Simulation summary

compound & symmetry & method & D$_{calc}$ [g/cm3] & energy above the lowest-energy combination of other phases [meV per atom] & D(E$_F$) [per eV per atom] \\
\hline
cubic TiH$_3$ & Fm$\bar{3}$m, #225 & r2SCAN & 3.76 & 230 & 0.37 \\